CoMn [Pm-3m] | DFT (PBEsol) | mass density 8.531 g/cm^3 | average nearest-neighbor distance 2.433 Å | lattice parameter a 2.809 Å | average nearest-neighbor distance at the 8-coordinate Mn site 2.433 Å
ReSSe, sheet, on the lattice of WSSe | DFT-LDA (remark: doubtful) | vacuum work function 4.5 eV
ordered MgZnSi0.5Ge0.5O4 [Imm2] | DFT (PBE) (remark: doubtful: it includes the strain energy of another functional's geometry) | heat of formation -2.0 eV atom⁻¹
TiNbVN3 [Imm2] | DFT (PBEsol) | heat of formation -1.4 eV atom⁻¹
ordered Hf0.25Zr0.5Ti0.25O2 [I-42m] | SevenNet-0+D3(BJ) (machine-learned potential) | heat of formation -3.4 eV atom⁻¹
BiSb3Se4Te2, two-dimensional crystal, -1.6% biaxial strain in its plane | PET-MAD-S 1.6 (machine-learned potential) | E_strained − E_unstrained 3.607 meV/atom | average in-plane stress σ_2D (+ tensile, − compressive) -1.246 N/m
RuCoNiSi6 [P3m1], -2.25% uniaxial strain along [0001] | PET-OMat-S (machine-learned potential) | atomic volume 14 Å^3/atom
Hf2Ta3C5 [R-3m] | MACE-MPA-0 (machine-learned potential) | atomic volume 12 Å^3/atom
TiTaNbC3 [I4mm], +1.6% biaxial strain in the (001) plane, other dimensions held | DFT-LDA | density of states within about 0.2 eV of the Fermi energy 0.332 states/eV per atom | E_strained − E_unstrained 13.15 meV/atom | mean in-plane normal stress in the tension-positive convention 12.22 GPa
potassium acid fluoride [I4/mcm] | GW (G0W0 from PBE) | calculated energy gap 11.6 eV
Sr2ZrTiS6 [P-3m1] | SevenNet-0 (machine-learned potential) | atomic volume 24 Å^3/atom
cadmium monosulfide [P6_3mc] | DFT (PBE) | heat of formation -0.6 eV atom⁻¹; vs lab value: CdS (α (hexagonal), P63mc): formation enthalpy -162 kJ/mol (298 K)
Fe2ZrWO8 [Amm2] | hybrid DFT (HSE06) (remark: not the ground state) | largest local magnetic moment (spin contribution) 3.863 μB
MgCdS2 [P4/mmm] | DFT-LDA | heat of formation -1.2 eV atom⁻¹
Pb2NI [R-3m] | LAK | atomic volume 28 Å^3/atom
FeBi2Se4, two-dimensional crystal, +6% biaxial strain in its plane | WC | net magnetization 0.6 μB per atom
SnCSi [Cm] | PET-OMat-S (machine-learned potential) | atomic volume 17 Å^3/atom
CsSnCl2Br [P4/mmm], +1% biaxial strain in the (001) plane | PET-OMAD-S (machine-learned potential) | E_strained − E_unstrained 1.331 meV/atom | mean in-plane normal stress in the tension-positive convention 0.595 GPa
ordered Mg0.5Cd0.25Zn0.25O [Pm] | AM05 | bulk modulus B 119 GPa
CdBeSeTe [Pmm2] | PBE+D3 | calculated energy gap 1.2 eV
Th2N2BrCl [P21/m] | DFT (r2SCAN) | minimum distance from Br to its nearest neighbors 3.302 Å | longest Br–neighbour distance in the first coordination sphere 4.209 Å
ordered Hg0.4Mg0.6S0.4Se0.6 [R3m] | DFT (PBEsol) (remark: doubtful: the gap is so narrow that the bands may be inverted) | m_h* (harmonic average over directions) 0.143 m_0
ordered In0.25Al0.5Ga0.25P0.75Sb0.25 [P1] | SevenNet-l3i5 (machine-learned potential) | Debye temperature (elastic) 337.0 K
YSeH [P-6m2] | DFT-LDA | m_h* (harmonic average over directions) 0.198 m_0